Calculated properties

1. CoTaTe5 [Cmcm]: r2SCAN+rVV10 interband imaginary permittivity ε″ at 0.5 eV 31, interband imaginary permittivity ε″ at 0.75 eV 23, interband imaginary permittivity ε″ at 1 eV 22, interband imaginary permittivity ε″ at 1.25 eV 17, interband imaginary permittivity ε″ at 1.5 eV 13, interband imaginary permittivity ε″ at 2 eV 15
2. La5SrSe6 [#12]: r2SCAN+rVV10 mean ε2 over 800–2500 nm (interband only, no Drude term) 4.9
3. Ca3AgZn [P21/m]: DFT (r2SCAN) second-order elastic constant C46 1.4 GPa
4. Ba2MgPt3Ga4 [P-4m2]: DFT (r2SCAN) DOS at the Fermi level (SOC included) 0.62 per eV per atom
5. C14H14MoO6 [#2]: r2SCAN+rVV10 distance between the nearest hydrogen and carbon atoms 1.08 angstrom, distance between the nearest carbon and oxygen atoms 1.16 angstrom, shortest C–C bond length 1.41 angstrom, distance between the nearest molybdenum and carbon atoms 1.93 angstrom
6. Hg3TlCl7 [#12]: r2SCAN+rVV10 shifted to the HSE06 gap refractive index for 589 nm light polarised at an angle of 40° to the a-axis 1.94, refractive index for 589 nm light polarised parallel to the b-axis 2.02, principal index of refraction at λ = 589 nm with vibration direction 32° from c 2.24
7. BiZnFr [#187]: r2SCAN+rVV10 V/N 39 A^3/atom
8. CrMn2SrF8 [#65]: r2SCAN+U second-order elastic constant C44 9.6 GPa, second-order elastic constant C55 29.8 GPa, second-order elastic constant C66 4.4 GPa
9. WTbBa2O6 [#12]: r2SCAN+U abs(m_s) on W (SOC, no 4f moments) 0.38 Bohr magnetons
10. MgCrSi2O6 [C2/c]: r2SCAN+U shifted to the HSE06 gap E_onset (direct absorption, α = 1/μm) 3.23 eV, theoretical blueshift of the absorption onset from the bandgap 0.07 eV, E_onset (direct absorption, α = 10/μm) 6.97 eV, direct-transition absorption coefficient α(589 nm) 0.00 per μm, photovoltaic efficiency limit of a 0.5 μm film from direct optical transitions 1.8 %
11. Ga3PdNi4La2 [#115]: DFT (r2SCAN) distance between the nearest nickel and gallium atoms 2.39 angstrom, distance between the nearest nickel and palladium atoms 2.53 angstrom, distance between the nearest lanthanum and nickel atoms 3.10 angstrom
12. AgCd2GaS4 [Pmn21]: DFT (r2SCAN) magnitude of C_Q(Ga) 1.09 MHz, maximum gallium nuclear quadrupole resonance (NQR) frequency 0.621 MHz
13. CaBa3Sb2O6 [#164]: DFT (r2SCAN) hyperbolic window width 0.34 eV, mean ε2 over 800–2500 nm (interband only, no Drude term) 3.9
14. Sn3Ni2Sr3 [#12]: DFT (r2SCAN) Fermi-level DOS projected onto Sr 4d orbitals (per eV per Sr atom) 0.29, Fermi-level DOS projected onto Ni 3d orbitals (per eV per Ni atom) 0.64, Fermi-level DOS projected onto Sn 5s orbitals (per eV per Sn atom) 0.041, Fermi-level DOS projected onto Sn 5p orbitals (per eV per Sn atom) 0.59
15. lead manganese tungstate [#62]: hybrid DFT (HSE06) theoretical energy band gap 3.1 eV
16. Ga2ZnMn2 [#12]: DFT (r2SCAN) net magnetic moment μ 0.0 μ_B/atom
17. PuMgNa2Te4 [#10]: r2SCAN+rVV10 shifted to the HSE06 gap refractive index for 589 nm light polarised at an angle of 25° to the a-axis 2.22, principal index of refraction at λ = 589 nm with vibration direction 44° from c 2.77, refractive index for 589 nm light polarised parallel to the b-axis 3.11
18. CuPbCsF6 [#74]: DFT (r2SCAN) enthalpy of formation -2.3 eV per atom
19. C6H6Cl5NZr [P21/c]: r2SCAN+rVV10 occupation n_2p per N atom 4.0, occupied N 2p band centre relative to the VBM -6.14 eV, occupation n_1s per H atom 0.6, occupied H 1s band centre relative to the VBM -6.05 eV, occupation n_4d per Zr atom 2.0, occupied Zr 4d band centre relative to the VBM -3.59 eV
20. Zn3CuLa2Ge4 [#115]: DFT (r2SCAN) optical reflectivity R at 450 nm 58 %, optical reflectivity R at 550 nm 56 %, optical reflectivity R at 633 nm 58 %, optical reflectivity R at 650 nm 59 %
21. Au3Pd3Ti2 [#155]: DFT (r2SCAN) occupation n_3d per Ti atom 2.8, band center ε_3d − E_F of occupied Ti states -2.01 eV, occupation n_4d per Pd atom 9.3, band center ε_4d − E_F of occupied Pd states -2.87 eV, occupation n_5d per Au atom 9.6, band center ε_5d − E_F of occupied Au states -4.85 eV
22. AlRu2Ge [#123]: DFT (r2SCAN) occupation n_4p per Ge atom 2.6, band center ε_4p − E_F of occupied Ge states -4.63 eV
23. WNb2Te4Se2 [#160]: r2SCAN+rVV10 zz component of the W electric-field-gradient tensor in its principal axis system -21.5 ×10²¹ V/m², quadrupole asymmetry parameter for tungsten 0.01
24. AlCo4Mn3 [#139]: DFT (r2SCAN) mean atoms-in-molecules (AIM) basin volume for Mn 10.5 Å³, mean atoms-in-molecules (AIM) basin volume for Co 13.6 Å³, mean atoms-in-molecules (AIM) basin volume for Al 5.5 Å³
25. RhCo5W2 [#38]: DFT (r2SCAN) absolute value of the spin moment μ_S at the Co site (SOC included) 1.20 Bohr magnetons, absolute value of the spin moment μ_S at the Rh site (SOC included) 0.16 Bohr magnetons
26. BiCu2GaSe4 [I-42m]: r2SCAN + spin-orbit coupling spin-orbit-induced spin splitting in the valence band 13 meV, valence-band spin-splitting coefficient α 0.19 eV Å, conduction-band spin splitting 340 meV, conduction-band spin-splitting constant α 1.9 eV Å
27. Al3Au2La [#12]: DFT (r2SCAN) mean Bader charge on lanthanum atoms 1.58 e, mean Bader charge on gold atoms -2.76 e, mean Bader charge on aluminum atoms 1.31 e
28. Pt3Fe13 [#38]: DFT (r2SCAN) absolute value of the spin moment μ_S at the Pt site (SOC included) 0.54 Bohr magnetons, net spin moment with SOC 38.65 μB per formula unit
29. Zr2Co2Ni [C2/c]: DFT (r2SCAN) occupation n_4d per Zr atom 3.1, band center ε_4d − E_F of occupied Zr states -2.40 eV, occupation n_3d per Co atom 7.9, band center ε_3d − E_F of occupied Co states -2.02 eV, occupation n_3d per Ni atom 8.8, band center ε_3d − E_F of occupied Ni states -2.00 eV
30. CoMgO2 [#11]: r2SCAN+U ∂E_g/∂p -11.6 meV/GPa, theoretical volume deformation potential of the band gap a_V 2.08 eV, theoretical dE_g^dir/d ln V 1.84 eV, logarithmic volume derivative of the magnetic moment 0.04, modulus of hydrostatic compression 179 GPa
31. C12H10CrO6 [P21]: DFT (r2SCAN) bandgap (r2SCAN, SOC not included) 2.34 eV
32. C18H16N2 [#2]: r2SCAN+rVV10 shifted to the HSE06 gap E_onset (direct absorption, α = 1/μm) 3.09 eV, theoretical blueshift of the absorption onset from the bandgap 0.21 eV, E_onset (direct absorption, α = 10/μm) 3.16 eV, direct-transition absorption coefficient α(589 nm) 0.00 per μm, photovoltaic efficiency limit of a 0.5 μm film from direct optical transitions 3.1 %